r2SCAN on HSE06 geometries run on α-Al2O3 (R-3c), Ge on Al's site next to a vacancy of O, charge 0, spin 1/2, about C1 symmetry, nucleus: O with 3 Al at 1.82 to 1.93 Å and 1 Ge at 2.05 Å, 2.05 Å from the atom with the most spin (remark: in a test radical the isotropic part was over 25% off the all-electron value) finished: isotropic ¹⁷O HFCC = -92.2 MHz, ¹⁷O anisotropic HFCC A_aniso (A∥ = A_iso + 2A_aniso) = -12.1 MHz
PBEsol on HSE06 geometries run on β-Ga2O3 (No. 12), V_O–V_Ga center, charge 0, spin 1/2, on the Ga site with 4 O at a mean 1.84 Å and the O site with 3 Ga at a mean 1.91 Å, about Cs symmetry, nucleus: O with 4 Ga at 1.89 to 2.14 Å, 2.71 Å from the atom with the most spin, mean of 2 alike finished: isotropic ¹⁷O HFCC = -3.11 MHz, ¹⁷O anisotropic HFCC A_aniso (A∥ = A_iso + 2A_aniso) = -5.71 MHz, eQV_zz/h at the ¹⁷O nucleus = -2.07 MHz, atomic spin population (Voronoi partitioning) = 0.033 electrons
PBEsol on HSE06 geometries run on m-HfO2, point defect Mn_Hf, charge -2, spin 5/2, about C1 symmetry, nucleus: O with 3 Hf at 2.09 to 2.15 Å and 1 Mn at 2.44 Å, 2.44 Å from the atom with the most spin finished: isotropic ¹⁷O HFCC = -5.42 MHz, ¹⁷O anisotropic HFCC A_aniso (A∥ = A_iso + 2A_aniso) = -1.17 MHz, eQV_zz/h at the ¹⁷O nucleus = 1.31 MHz, atomic spin population (Voronoi partitioning) = 0.039 electrons
DD-PBE0 on HSE06 geometries run on monoclinic ZrO2 (P21/c), Ti on Zr's site, charge -2, spin 1, about C1 symmetry, nucleus: O with 3 Zr at 2.11 to 2.20 Å and 1 Ti at 2.26 Å, 2.26 Å from the atom with the most spin finished: isotropic ¹⁷O HFCC = 1.90 MHz, ¹⁷O anisotropic HFCC A_aniso (A∥ = A_iso + 2A_aniso) = -0.92 MHz, eQV_zz/h at the ¹⁷O nucleus = -0.60 MHz, atomic spin population (Voronoi partitioning) = 0.037 electrons
PBEsol on HSE06 geometries run on tetragonal SrTiO3 (I4/mcm), Al on Ti's site, charge +1, spin 1, about C1 symmetry, nucleus: O with 1 Al at 1.89 Å, 1 Ti at 1.95 Å and 3 Sr at 2.77 to 2.82 Å, 2.61 Å from the atom with the most spin (remark: some of the distortion may be the host's own) finished: isotropic ¹⁷O HFCC = -5.95 MHz, ¹⁷O anisotropic HFCC A_aniso (A∥ = A_iso + 2A_aniso) = 6.71 MHz, eQV_zz/h at the ¹⁷O nucleus = -0.49 MHz, atomic spin population (Voronoi partitioning) = 0.170 electrons
PBEsol on HSE06 geometries run on alpha-quartz SiO2 (P3221), C on O's site, charge +1, spin 1/2, about C1 symmetry, nucleus: O with 2 Si at 1.60 to 1.61 Å, 2.63 Å from the atom with the most spin (remark: this charge is never the stable one) finished: isotropic ¹⁷O HFCC = -26.1 MHz, ¹⁷O anisotropic HFCC A_aniso (A∥ = A_iso + 2A_aniso) = -2.96 MHz, eQV_zz/h at the ¹⁷O nucleus = -4.11 MHz, atomic spin population (Voronoi partitioning) = 0.023 electrons
PBEsol on HSE06 geometries run on Si2N2O (Cmc21), Al on Si's site, charge 0, spin 1/2, about C1 symmetry, nucleus: O with 2 Si at 1.61 to 1.64 Å, 2.64 Å from the atom with the most spin finished: isotropic ¹⁷O HFCC = -6.08 MHz, ¹⁷O anisotropic HFCC A_aniso (A∥ = A_iso + 2A_aniso) = -4.78 MHz, eQV_zz/h at the ¹⁷O nucleus = -4.64 MHz, atomic spin population (Voronoi partitioning) = 0.027 electrons
r2SCAN on HSE06 geometries run on Ga1 In1 O4 Zn1 (No. 10), H_i–Li_Zn center, Ga and Zn ordered in rows, charge +1, spin 1/2, about C1 symmetry, nucleus: O with 2 Ga at 1.91 to 2.11 Å and 2 Zn at 1.97 to 2.02 Å, 2.65 Å from the atom with the most spin (remark: in a test radical the isotropic part was over 25% off the all-electron value) finished: isotropic ¹⁷O HFCC = -6.23 MHz, ¹⁷O anisotropic HFCC A_aniso (A∥ = A_iso + 2A_aniso) = -10.5 MHz
PBEsol on HSE06 geometries run on c-In2O3, V_O–V_In center, charge 0, spin 1/2, on the In site with 6 O at a mean 2.19 Å, about C1 symmetry, nucleus: O with 4 In at 2.18 to 2.24 Å, 2.66 Å from the atom with the most spin (remark: this charge is never the stable one) finished: isotropic ¹⁷O HFCC = -7.25 MHz, ¹⁷O anisotropic HFCC A_aniso (A∥ = A_iso + 2A_aniso) = -17.2 MHz, eQV_zz/h at the ¹⁷O nucleus = -1.15 MHz, atomic spin population (Voronoi partitioning) = 0.105 electrons
hybrid DFT (HSE06) run on hafnon (HfSiO4), V_O–V_O center, charge -1, spin 1/2, about C1 symmetry, nucleus: O with 1 Si at 1.70 Å and 2 Hf at 2.08 to 2.22 Å, 4.08 Å from the atom with the most spin (remark: this charge is never the stable one) finished: isotropic ¹⁷O HFCC = -15.4 MHz, ¹⁷O anisotropic HFCC A_aniso (A∥ = A_iso + 2A_aniso) = -1.94 MHz, atomic spin population (Voronoi partitioning) = 0.017 electrons, N_s↑ − N_s↓ in the atom's PAW sphere = 0.002 electrons, N_p↑ − N_p↓ in the atom's PAW sphere = 0.007 electrons
PBEsol on HSE06 geometries run on anatase TiO2 (No. 141), V_Ti–V_O center, charge -1, spin 1/2, about Cs symmetry, nucleus: O with 2 Ti at 1.98 Å, with the most spin (remark: this charge is never the stable one) finished: isotropic ¹⁷O HFCC = -25.0 MHz, ¹⁷O anisotropic HFCC A_aniso (A∥ = A_iso + 2A_aniso) = -104 MHz, eQV_zz/h at the ¹⁷O nucleus = -11.6 MHz, atomic spin population (Voronoi partitioning) = 0.725 electrons
hybrid DFT (HSE06) run on O1 Zn1, point defect As_O, charge +1, spin 1, about C1 symmetry, nucleus: O with 4 Zn at 1.92 to 1.99 Å, 3.31 Å from the atom with the most spin finished: isotropic ¹⁷O HFCC = -7.78 MHz, ¹⁷O anisotropic HFCC A_aniso (A∥ = A_iso + 2A_aniso) = -4.09 MHz, eQV_zz/h at the ¹⁷O nucleus = -1.10 MHz, η = 0.16, atomic spin population (Voronoi partitioning) = 0.047 electrons, N_s↑ − N_s↓ in the atom's PAW sphere = 0.002 electrons
PBEsol on HSE06 geometries run on Mg1 O1, H_i–V_Mg center, charge +1, spin 1, about Cs symmetry, nucleus: O with 5 Mg at 2.05 to 2.09 Å, 3.03 Å from the atom with the most spin, mean of 2 alike (remark: HSE06, which gave the structure, may spread the hole too far) finished: isotropic ¹⁷O HFCC = -2.89 MHz, ¹⁷O anisotropic HFCC A_aniso (A∥ = A_iso + 2A_aniso) = -7.86 MHz, eQV_zz/h at the ¹⁷O nucleus = -1.39 MHz, atomic spin population (Voronoi partitioning) = 0.133 electrons
PBEsol on HSE06 geometries run on rutile GeO2, V_Ge–F_O center, charge -2, spin 1/2, about Cs symmetry, nucleus: O with 2 Ge at 1.77 to 1.78 Å, 2.79 Å from the atom with the most spin, mean of 2 alike finished: isotropic ¹⁷O HFCC = -7.32 MHz, ¹⁷O anisotropic HFCC A_aniso (A∥ = A_iso + 2A_aniso) = -9.06 MHz, atomic spin population (Voronoi partitioning) = 0.059 electrons
DD-PBE0 on HSE06 geometries run on Si, O_i–In_Si center, charge 0, spin 1/2, about Cs symmetry, nucleus: O with 2 Si at 1.62 to 1.64 Å, part of the defect, 1.62 Å from the atom with the most spin finished: isotropic ¹⁷O HFCC = -32.3 MHz, ¹⁷O anisotropic HFCC A_aniso (A∥ = A_iso + 2A_aniso) = -6.66 MHz, eQV_zz/h at the ¹⁷O nucleus = -4.99 MHz, atomic spin population (Voronoi partitioning) = 0.048 electrons
r2SCAN on HSE06 geometries run on A-La2O3, H_i–V_O center, charge -2, spin 3/2, on the O site with 4 La at a mean 2.39 Å, about C3v symmetry, nucleus: O with 4 La at 2.34 to 2.44 Å, 4.62 Å from the atom with the most spin, mean of 3 alike (remark: the ground state is unsure; in a test radical the isotropic part was over 25% off the all-electron value) finished: isotropic ¹⁷O HFCC = -0.83 MHz, ¹⁷O anisotropic HFCC A_aniso (A∥ = A_iso + 2A_aniso) = -0.66 MHz